Relaxed structures from a DFT study of interstitial B at the 1/2⟨110⟩ 60° dislocation in Pt (Fm-3m)

They can include metastable forms and reference structures, such as a clean host or a free molecule. Learned potentials proposed many of the starting structures, and made any amorphous part.

The defect in the dipole's cell (BPt630), relaxed in PBEsol with the first 411 atoms held:
631
Lattice="42.2779 0 -0.6929 1.1936 27.1104 0.6847 0 0 8.3149" pbc="T T T"
Pt 40.86 10.074 -0.264
Pt 42.398 12.442 -0.335
Pt 39.259 14.587 -0.259
Pt 14.929 1.365 -0.198
Pt 23.306 5.441 -0.23
Pt 25.012 7.633 -0.173
Pt 39.349 7.726 -0.17
Pt 36.134 9.88 -0.16
Pt 37.696 12.225 -0.211
Pt 41.211 3.319 -0.053
Pt 33.006 5.25 -0.098
Pt 37.839 5.403 -0.083
Pt 29.799 7.508 -0.136
Pt 34.577 7.553 -0.115
Pt 31.403 9.778 -0.118
Pt 26.667 9.852 -0.117
Pt 39.685 1.034 0.012
Pt 36.293 3.096 -0.031
Pt 23.578 12.271 -0.046
Pt 20.491 14.74 0.061
Pt 6.497 8.136 0.16
Pt 3.283 10.302 0.276
Pt 1.832 7.935 0.397
Pt 3.902 3.552 0.641
Pt 0.425 5.613 0.55
Pt 2.385 1.282 0.67
Pt 5.384 5.79 0.67
Pt 7.409 1.505 0.841
Pt 42.799 23.824 0.782
Pt 41.306 21.53 0.872
Pt 17.409 1.259 1.143
Pt 40.049 12.33 1.115
Pt 41.607 14.702 1.062
Pt 12.444 1.446 1.191
Pt 19.124 3.394 1.151
Pt 9.064 3.68 1.159
Pt 20.866 5.542 1.173
Pt 15.929 5.752 1.247
Pt 27.405 7.556 1.227
Pt 22.625 7.728 1.214
Pt 41.734 7.829 1.162
Pt 38.498 9.97 1.181
Pt 35.341 12.139 1.224
Pt 14.135 3.605 1.255
Pt 35.419 5.313 1.308
Pt 40.266 5.507 1.277
Pt 10.762 5.854 1.346
Pt 32.19 7.507 1.269
Pt 36.963 7.631 1.253
Pt 17.899 7.949 1.26
Pt 13.284 8.148 1.343
Pt 29.034 9.793 1.27
Pt 33.769 9.811 1.255
Pt 24.306 9.941 1.27
Pt 19.616 10.17 1.302
Pt 42.171 1.156 1.377
Pt 38.747 3.204 1.353
Pt 8.763 8.133 1.436
Pt 14.958 10.408 1.369
Pt 21.236 12.392 1.36
Pt 16.558 12.638 1.411
Pt 2.049 26.11 1.411
Pt 7.009 26.345 1.436
Pt 10.299 10.499 1.458
Pt 11.866 12.784 1.473
Pt 18.149 14.861 1.467
Pt 13.451 15.044 1.499
Pt 8.742 15.061 1.545
Pt 15.062 17.283 1.539
Pt 10.327 17.362 1.539
Pt 7.154 19.589 1.536
Pt 3.893 21.74 1.505
Pt 8.726 21.892 1.52
Pt 5.439 24.047 1.453
Pt 5.625 10.413 1.583
Pt 7.17 12.741 1.56
Pt 4.032 14.919 1.631
Pt 5.595 17.263 1.58
Pt 2.381 19.417 1.591
Pt 16.719 19.502 1.596
Pt 11.931 19.631 1.558
Pt 13.566 21.857 1.617
Pt 10.327 24.161 1.561
Pt 4.186 8.041 1.68
Pt 0.937 10.184 1.742
Pt 2.468 12.557 1.679
Pt 0.869 17.07 1.684
Pt 15.229 24.049 1.711
Pt 11.971 26.372 1.709
Pt 16.908 26.219 1.792
Pt 2.878 5.714 1.933
Pt 1.406 3.435 2.005
Pt 4.893 1.414 2.082
Pt 41.839 25.987 2.124
Pt 6.46 3.672 2.175
Pt 40.326 23.708 2.189
Pt 42.273 19.314 2.337
Pt 42.398 12.442 2.437
Pt 40.791 16.959 2.449
Pt 9.943 1.492 2.474
Pt 23.306 5.441 2.541
Pt 40.859 10.074 2.507
Pt 39.259 14.587 2.513
Pt 14.929 1.365 2.573
Pt 16.637 3.508 2.587
Pt 18.411 5.65 2.59
Pt 8.079 5.824 2.644
Pt 29.799 7.508 2.636
Pt 25.012 7.633 2.599
Pt 39.349 7.726 2.602
Pt 20.252 7.835 2.617
Pt 36.134 9.88 2.612
Pt 37.696 12.225 2.561
Pt 36.293 3.096 2.741
Pt 41.211 3.319 2.719
Pt 11.615 3.668 2.662
Pt 33.006 5.25 2.674
Pt 37.839 5.403 2.688
Pt 13.394 5.828 2.683
Pt 34.577 7.553 2.657
Pt 15.576 8.061 2.684
Pt 31.403 9.778 2.654
Pt 26.667 9.852 2.654
Pt 21.955 10.049 2.667
Pt 17.285 10.295 2.717
Pt 23.578 12.271 2.726
Pt 39.685 1.034 2.783
Pt 11.017 8.177 2.773
Pt 12.629 10.482 2.798
Pt 18.898 12.518 2.77
Pt 14.214 12.732 2.826
Pt 20.491 14.74 2.833
Pt 2.986 23.939 2.84
Pt 4.534 26.236 2.789
Pt 6.497 8.136 2.932
Pt 7.97 10.47 2.898
Pt 9.519 12.784 2.899
Pt 15.803 14.967 2.87
Pt 11.096 15.078 2.904
Pt 17.423 17.193 2.923
Pt 7.96 17.331 2.938
Pt 12.695 17.344 2.923
Pt 4.767 19.512 2.939
Pt 9.541 19.634 2.925
Pt 1.466 21.637 2.916
Pt 6.312 21.83 2.886
Pt 11.142 21.902 2.95
Pt 7.883 24.131 2.87
Pt 9.486 26.403 2.935
Pt 3.283 10.302 3.048
Pt 4.817 12.664 3.001
Pt 6.387 15.004 2.968
Pt 3.231 17.173 3.01
Pt 14.325 19.58 2.967
Pt 15.994 21.783 3.035
Pt 12.779 24.121 3.044
Pt 1.679 14.814 3.077
Pt 17.681 23.958 3.103
Pt 1.832 7.935 3.169
Pt 14.443 26.308 3.173
Pt 0.425 5.613 3.322
Pt 2.385 1.282 3.441
Pt 3.902 3.552 3.412
Pt 5.385 5.79 3.442
Pt 7.409 1.505 3.613
Pt 41.306 21.53 3.643
Pt 42.799 23.824 3.553
Pt 41.607 14.702 3.833
Pt 17.409 1.259 3.915
Pt 19.124 3.394 3.923
Pt 9.064 3.68 3.931
Pt 20.866 5.543 3.944
Pt 41.734 7.829 3.933
Pt 40.049 12.33 3.886
Pt 12.444 1.446 3.963
Pt 14.135 3.605 4.027
Pt 40.266 5.507 4.048
Pt 15.929 5.752 4.018
Pt 32.19 7.507 4.04
Pt 27.405 7.556 3.998
Pt 36.963 7.631 4.025
Pt 22.625 7.728 3.986
Pt 17.9 7.949 4.032
Pt 29.034 9.793 4.042
Pt 33.769 9.811 4.026
Pt 24.306 9.941 4.042
Pt 38.498 9.97 3.953
Pt 35.341 12.139 3.996
Pt 42.171 1.156 4.149
Pt 38.747 3.204 4.125
Pt 35.419 5.313 4.079
Pt 10.763 5.854 4.118
Pt 13.284 8.148 4.114
Pt 19.616 10.17 4.074
Pt 14.958 10.408 4.14
Pt 21.236 12.392 4.132
Pt 8.763 8.133 4.208
Pt 10.299 10.499 4.23
Pt 16.558 12.638 4.183
Pt 11.866 12.784 4.245
Pt 18.149 14.861 4.239
Pt 5.439 24.047 4.225
Pt 2.049 26.11 4.182
Pt 7.009 26.345 4.208
Pt 7.17 12.741 4.331
Pt 13.451 15.044 4.271
Pt 8.742 15.061 4.316
Pt 15.062 17.283 4.311
Pt 10.327 17.362 4.311
Pt 7.153 19.589 4.308
Pt 11.931 19.631 4.33
Pt 3.893 21.74 4.277
Pt 8.726 21.892 4.292
Pt 10.327 24.161 4.332
Pt 5.625 10.413 4.355
Pt 2.468 12.557 4.45
Pt 4.032 14.919 4.403
Pt 5.595 17.263 4.352
Pt 2.381 19.417 4.362
Pt 16.719 19.502 4.367
Pt 13.566 21.857 4.389
Pt 4.186 8.041 4.452
Pt 0.937 10.184 4.514
Pt 0.869 17.07 4.456
Pt 15.229 24.049 4.482
Pt 11.971 26.372 4.48
Pt 16.908 26.219 4.564
Pt 2.878 5.714 4.705
Pt 1.406 3.435 4.777
Pt 4.894 1.414 4.854
Pt 6.46 3.672 4.947
Pt 41.839 25.987 4.895
Pt 40.325 23.708 4.96
Pt 42.273 19.314 5.109
Pt 9.943 1.492 5.246
Pt 42.398 12.442 5.208
Pt 40.791 16.959 5.22
Pt 14.929 1.365 5.345
Pt 23.306 5.441 5.313
Pt 40.859 10.074 5.279
Pt 37.696 12.225 5.332
Pt 39.259 14.587 5.284
Pt 16.638 3.508 5.359
Pt 11.615 3.668 5.433
Pt 33.006 5.25 5.445
Pt 18.412 5.65 5.362
Pt 8.079 5.824 5.416
Pt 29.799 7.508 5.408
Pt 25.012 7.633 5.37
Pt 34.577 7.553 5.428
Pt 39.349 7.726 5.373
Pt 20.252 7.835 5.389
Pt 31.403 9.778 5.425
Pt 26.667 9.852 5.426
Pt 36.134 9.88 5.384
Pt 21.955 10.049 5.439
Pt 36.293 3.096 5.513
Pt 41.211 3.319 5.491
Pt 37.839 5.403 5.46
Pt 13.394 5.828 5.455
Pt 15.576 8.061 5.456
Pt 11.017 8.177 5.545
Pt 17.285 10.295 5.489
Pt 23.578 12.271 5.498
Pt 18.898 12.518 5.542
Pt 39.685 1.034 5.555
Pt 12.629 10.482 5.569
Pt 14.214 12.732 5.597
Pt 20.491 14.74 5.604
Pt 15.803 14.967 5.641
Pt 2.986 23.939 5.612
Pt 7.883 24.131 5.642
Pt 4.534 26.236 5.56
Pt 6.497 8.136 5.703
Pt 7.97 10.47 5.67
Pt 9.519 12.784 5.67
Pt 6.387 15.004 5.739
Pt 11.096 15.078 5.675
Pt 17.423 17.193 5.695
Pt 7.96 17.331 5.71
Pt 12.695 17.344 5.695
Pt 4.767 19.512 5.711
Pt 9.541 19.634 5.697
Pt 14.325 19.58 5.739
Pt 1.465 21.637 5.688
Pt 6.312 21.83 5.658
Pt 11.142 21.902 5.722
Pt 9.486 26.403 5.706
Pt 3.283 10.302 5.819
Pt 4.817 12.664 5.772
Pt 1.679 14.814 5.848
Pt 3.231 17.173 5.782
Pt 15.994 21.783 5.807
Pt 12.779 24.121 5.815
Pt 1.832 7.935 5.94
Pt 17.68 23.958 5.875
Pt 14.443 26.308 5.944
Pt 0.425 5.613 6.093
Pt 2.385 1.282 6.213
Pt 3.902 3.552 6.184
Pt 5.385 5.79 6.213
Pt 42.799 23.824 6.325
Pt 7.409 1.505 6.384
Pt 41.306 21.53 6.415
Pt 41.607 14.702 6.605
Pt 17.409 1.259 6.687
Pt 12.444 1.446 6.735
Pt 19.124 3.394 6.695
Pt 9.064 3.68 6.702
Pt 20.866 5.543 6.716
Pt 41.734 7.829 6.705
Pt 38.498 9.97 6.725
Pt 40.049 12.33 6.658
Pt 14.135 3.605 6.798
Pt 40.266 5.507 6.82
Pt 15.929 5.752 6.79
Pt 32.19 7.507 6.812
Pt 27.405 7.556 6.77
Pt 36.963 7.631 6.797
Pt 22.625 7.728 6.758
Pt 17.9 7.949 6.803
Pt 29.034 9.793 6.814
Pt 33.769 9.811 6.798
Pt 24.306 9.941 6.814
Pt 19.616 10.17 6.846
Pt 35.341 12.139 6.768
Pt 42.171 1.156 6.921
Pt 38.747 3.204 6.897
Pt 35.419 5.313 6.851
Pt 10.762 5.854 6.889
Pt 13.284 8.148 6.886
Pt 14.958 10.408 6.912
Pt 21.236 12.392 6.904
Pt 8.763 8.133 6.98
Pt 10.299 10.499 7.002
Pt 16.558 12.638 6.954
Pt 11.866 12.784 7.017
Pt 18.149 14.861 7.011
Pt 13.451 15.044 7.042
Pt 3.893 21.74 7.048
Pt 5.439 24.047 6.996
Pt 2.049 26.11 6.954
Pt 7.009 26.345 6.979
Pt 5.625 10.413 7.126
Pt 7.17 12.741 7.103
Pt 8.742 15.061 7.088
Pt 5.595 17.263 7.123
Pt 15.062 17.283 7.083
Pt 10.327 17.362 7.083
Pt 2.381 19.417 7.134
Pt 16.719 19.502 7.139
Pt 7.153 19.589 7.08
Pt 11.931 19.631 7.101
Pt 8.726 21.892 7.063
Pt 10.327 24.161 7.104
Pt 4.186 8.041 7.224
Pt 2.468 12.557 7.222
Pt 4.032 14.919 7.174
Pt 0.869 17.07 7.227
Pt 13.566 21.857 7.16
Pt 0.937 10.184 7.286
Pt 15.229 24.049 7.254
Pt 16.908 26.219 7.336
Pt 11.971 26.372 7.252
Pt 1.406 3.435 7.549
Pt 2.878 5.714 7.477
Pt 4.893 1.414 7.625
Pt 6.46 3.672 7.718
Pt 40.325 23.708 7.732
Pt 41.839 25.987 7.667
Pt 42.273 19.314 7.88
Pt 9.943 1.492 8.018
Pt 40.791 16.959 7.992
Pt 16.637 3.508 8.131
Pt 18.411 5.65 8.134
Pt 11.615 3.668 8.205
Pt 8.079 5.824 8.187
Pt 13.393 5.828 8.227
Pt 20.252 7.835 8.16
Pt 15.576 8.061 8.227
Pt 21.955 10.049 8.211
Pt 11.017 8.177 8.317
Pt 17.285 10.295 8.261
Pt 12.629 10.482 8.341
Pt 18.898 12.518 8.314
Pt 4.533 26.236 8.332
Pt 7.97 10.47 8.442
Pt 14.214 12.732 8.369
Pt 9.519 12.784 8.442
Pt 15.803 14.967 8.413
Pt 11.096 15.078 8.447
Pt 6.312 21.83 8.429
Pt 2.986 23.939 8.384
Pt 7.883 24.131 8.414
Pt 4.817 12.664 8.544
Pt 6.387 15.004 8.511
Pt 17.423 17.193 8.467
Pt 7.96 17.331 8.482
Pt 12.695 17.344 8.467
Pt 4.767 19.512 8.483
Pt 9.541 19.634 8.468
Pt 14.325 19.58 8.511
Pt 1.465 21.637 8.46
Pt 11.142 21.902 8.493
Pt 9.485 26.403 8.478
Pt 1.679 14.814 8.62
Pt 3.231 17.173 8.554
Pt 15.994 21.783 8.578
Pt 17.68 23.958 8.647
Pt 12.779 24.121 8.587
Pt 14.443 26.308 8.716
Pt 24.833 0.913 -0.364
Pt 19.887 1.146 -0.294
Pt 26.513 3.074 -0.267
Pt 29.765 0.735 -0.239
Pt 28.168 5.272 -0.182
Pt 31.398 2.977 -0.123
Pt 28.278 12.089 -0.078
Pt 32.986 12.079 -0.125
Pt 29.863 14.346 -0.055
Pt 34.558 14.397 -0.14
Pt 34.723 0.814 -0.012
Pt 25.168 14.492 0.007
Pt 31.423 16.634 -0.043
Pt 26.762 16.715 0.049
Pt 32.935 18.979 -0.036
Pt 22.108 16.959 0.115
Pt 28.423 18.954 0.085
Pt 31.176 21.257 0.118
Pt 23.802 19.182 0.161
Pt 19.092 19.401 0.205
Pt 25.692 21.382 0.195
Pt 20.83 21.593 0.249
Pt 27.554 23.518 0.191
Pt 22.58 23.754 0.273
Pt 29.296 25.646 0.266
Pt 24.32 25.885 0.276
Pt 32.748 23.453 0.386
Pt 19.372 26.118 0.376
Pt 34.338 25.658 0.613
Pt 39.358 25.87 0.749
Pt 36.381 21.345 0.763
Pt 37.849 23.601 0.774
Pt 22.362 1.028 1.045
Pt 39.899 19.203 1.013
Pt 27.296 0.804 1.051
Pt 24.059 3.176 1.097
Pt 38.444 16.839 1.138
Pt 28.955 2.997 1.179
Pt 25.742 5.347 1.169
Pt 36.911 14.478 1.189
Pt 35.22 18.998 1.231
Pt 32.235 0.737 1.283
Pt 33.841 3.016 1.326
Pt 30.588 5.234 1.251
Pt 30.632 12.057 1.288
Pt 25.924 12.164 1.323
Pt 32.209 14.353 1.29
Pt 33.756 16.663 1.287
Pt 37.205 0.918 1.401
Pt 27.513 14.394 1.364
Pt 22.829 14.612 1.421
Pt 29.096 16.637 1.392
Pt 30.678 18.96 1.418
Pt 24.437 16.836 1.471
Pt 19.77 17.078 1.523
Pt 26.127 19.073 1.508
Pt 28.295 21.288 1.51
Pt 21.453 19.291 1.573
Pt 23.241 21.485 1.605
Pt 30.118 23.388 1.559
Pt 25.044 23.636 1.61
Pt 26.794 25.767 1.626
Pt 33.801 21.315 1.735
Pt 18.413 21.692 1.653
Pt 20.125 23.861 1.697
Pt 21.841 26.006 1.716
Pt 31.788 25.603 1.796
Pt 35.341 23.506 2.039
Pt 36.861 25.757 2.105
Pt 38.868 21.423 2.253
Pt 24.833 0.912 2.41
Pt 29.762 0.732 2.532
Pt 19.887 1.146 2.478
Pt 26.512 3.074 2.505
Pt 21.598 3.283 2.498
Pt 37.545 19.091 2.485
Pt 31.397 2.975 2.647
Pt 28.168 5.272 2.59
Pt 32.987 12.08 2.647
Pt 34.558 14.398 2.63
Pt 36.102 16.728 2.601
Pt 28.278 12.089 2.694
Pt 29.863 14.347 2.717
Pt 31.424 16.637 2.733
Pt 32.936 18.986 2.741
Pt 34.728 0.817 2.756
Pt 25.168 14.492 2.779
Pt 26.762 16.718 2.82
Pt 28.423 18.957 2.839
Pt 31.178 21.264 2.846
Pt 22.108 16.959 2.887
Pt 23.801 19.182 2.93
Pt 25.691 21.381 2.937
Pt 27.554 23.515 2.929
Pt 19.092 19.401 2.978
Pt 20.83 21.593 3.024
Pt 22.579 23.753 3.045
Pt 29.283 25.65 3.033
Pt 32.778 23.455 3.15
Pt 24.318 25.885 3.051
Pt 19.372 26.118 3.149
Pt 34.355 25.663 3.38
Pt 36.414 21.344 3.533
Pt 37.861 23.606 3.544
Pt 39.362 25.873 3.519
Pt 27.302 0.803 3.824
Pt 22.365 1.028 3.818
Pt 39.898 19.204 3.787
Pt 28.957 2.999 3.95
Pt 24.061 3.175 3.87
Pt 25.742 5.347 3.941
Pt 38.444 16.839 3.91
Pt 30.588 5.235 4.022
Pt 36.91 14.478 3.961
Pt 35.226 18.998 3.998
Pt 32.256 0.752 4.053
Pt 33.845 3.02 4.096
Pt 30.633 12.059 4.06
Pt 25.925 12.164 4.095
Pt 27.514 14.396 4.135
Pt 32.209 14.354 4.063
Pt 33.758 16.662 4.058
Pt 37.214 0.921 4.173
Pt 22.829 14.612 4.192
Pt 29.096 16.647 4.163
Pt 24.437 16.836 4.243
Pt 30.673 18.989 4.195
Pt 28.186 21.245 4.233
Pt 19.77 17.079 4.295
Pt 26.125 19.07 4.277
Pt 21.454 19.292 4.345
Pt 30.211 23.445 4.271
Pt 23.255 21.486 4.375
Pt 18.416 21.694 4.425
Pt 25.058 23.632 4.378
Pt 26.809 25.759 4.398
Pt 33.85 21.318 4.492
Pt 20.129 23.863 4.47
Pt 21.845 26.006 4.488
Pt 31.841 25.632 4.57
Pt 35.366 23.517 4.806
Pt 36.879 25.765 4.877
Pt 38.864 21.423 5.031
Pt 24.839 0.91 5.182
Pt 19.888 1.146 5.249
Pt 29.776 0.744 5.303
Pt 26.514 3.074 5.277
Pt 21.598 3.284 5.27
Pt 37.542 19.094 5.261
Pt 31.401 2.981 5.419
Pt 28.168 5.273 5.361
Pt 32.987 12.079 5.418
Pt 34.558 14.398 5.402
Pt 36.101 16.728 5.373
Pt 34.74 0.824 5.53
Pt 28.278 12.09 5.465
Pt 29.863 14.35 5.488
Pt 31.423 16.642 5.501
Pt 32.947 18.979 5.502
Pt 25.168 14.491 5.551
Pt 26.76 16.712 5.592
Pt 28.415 18.952 5.621
Pt 22.108 16.958 5.658
Pt 23.798 19.177 5.702
Pt 19.093 19.402 5.749
Pt 31.296 21.271 5.66
Pt 25.674 21.371 5.72
B 29.386 22.14 5.69
Pt 27.561 23.518 5.716
Pt 20.837 21.594 5.794
Pt 22.59 23.753 5.817
Pt 29.32 25.659 5.809
Pt 24.327 25.884 5.821
Pt 32.825 23.484 5.928
Pt 19.373 26.119 5.92
Pt 34.38 25.682 6.155
Pt 36.379 21.348 6.308
Pt 37.855 23.603 6.32
Pt 39.363 25.871 6.293
Pt 27.305 0.803 6.595
Pt 22.365 1.029 6.588
Pt 24.061 3.176 6.64
Pt 39.898 19.204 6.558
Pt 28.958 3 6.722
Pt 25.742 5.347 6.712
Pt 36.91 14.478 6.733
Pt 38.444 16.84 6.681
Pt 32.256 0.755 6.828
Pt 30.588 5.236 6.794
Pt 30.632 12.059 6.831
Pt 32.209 14.353 6.832
Pt 33.758 16.66 6.831
Pt 35.222 18.997 6.776
Pt 37.21 0.918 6.947
Pt 33.846 3.021 6.87
Pt 25.925 12.163 6.867
Pt 27.514 14.394 6.907
Pt 29.095 16.642 6.935
Pt 22.829 14.612 6.964
Pt 24.437 16.835 7.016
Pt 30.675 18.978 6.954
Pt 19.77 17.079 7.067
Pt 26.123 19.067 7.054
Pt 21.454 19.292 7.117
Pt 28.155 21.246 7.106
Pt 23.256 21.487 7.152
Pt 18.416 21.694 7.196
Pt 30.198 23.436 7.157
Pt 25.061 23.632 7.154
Pt 20.129 23.863 7.24
Pt 26.813 25.759 7.171
Pt 33.801 21.312 7.286
Pt 31.838 25.637 7.338
Pt 21.845 26.007 7.258
Pt 35.338 23.51 7.587
Pt 36.866 25.759 7.653
Pt 38.859 21.424 7.8
Pt 21.598 3.283 8.041
Pt 37.542 19.094 8.032
Pt 36.102 16.727 8.145
